Calculated properties

Task: estimate the r²SCAN result for Cu on the Ni sublattice at the Σ9 (221)[1-10] symmetric tilt GB of CsCl-ordered NiAl (areal solute density 1/0.74 nm⁻²) (remark: not checked against measurements; the cut leaves faces that lie above the crystal's plain ones).
Answer: Rice-Wang change in the work of separation per solute atom (negative if embrittling) (solute at its most stable site on either fracture surface) -0.39 eV, change in the work of separation per area (solute at its most stable site on either fracture surface) -0.08 J/m² and free-surface segregation energy from a substitutional site in bulk NiAl (negative if bound) (solute at its most stable site on either fracture surface) -0.74 eV

Q: What does rev-vdW-DF2 give for the reaction HF* → F* + H* on Ru(0001) precovered with 3.9 CO per nm² (1.02 nm² cell)?
A: The F-H distance in the transition state (breaking bond) is 1.33 Å, the magnitude of the transition state's imaginary frequency (rigid slab) is 755 cm-1, the net Bader charge on the adsorbate in the transition state is -0.37 e and the zero-point correction to the forward barrier is -0.18 eV.

Task: estimate the RPBE//rev-vdW-DF2 result for the cyclo[C(CH₂CH₃)CH₂CH₂CHCHCH] surface species on molybdenum (110) (remark: the same calculation in rev-vdW-DF2 missed its lab check on binding energies).
Answer: harmonic free energy of adsorption at 10 Pa (200 °C) 0.69 eV, harmonic free energy of adsorption at 10 Pa (300 °C) 1.00 eV and harmonic free energy of adsorption at 10 Pa (400 °C) 1.30 eV

Task: estimate the r²SCAN result for a Pᵢ center in Hf1 O4 Si1 (I4₁/amd).
Answer: distance from the P atom to its nearest neighbour, O (charge +5) 1.50 Å, distance from the P atom to its nearest neighbour, O (charge +3) 1.54 Å, distance from the P atom to its nearest neighbour, O (charge +1) 1.59 Å, distance from the P atom to its nearest neighbour, O (charge -1) 1.89 Å, distance from the P atom to its nearest neighbour, Si (charge -3) 2.13 Å and distance from the P atom to its nearest neighbour, Si (charge -5) 2.12 Å